Calculated properties

bare Ru(0001), surface Ru atom (bonded to H and 9 Ru, and to C of the adsorbate; 0.2 Å above the adsorbate-free surface's top heavy atom) beside the adsorbed product of the step C5H5* → C5H4* + H* (earlier: Cp is adsorbed alone), coverage 0.99 per nm²
functional: PBEsol ΔSCF on r²SCAN+rVV10 geometries
remark: its lab check passed, but had no case like this; the product may have lower forms
Ru 3d5/2 BE (vs. E$_F$, one-point calibration to experiment): 279.85 eV
ΔE$_B$(Ru 3d5/2) relative to the substrate line: -0.14 eV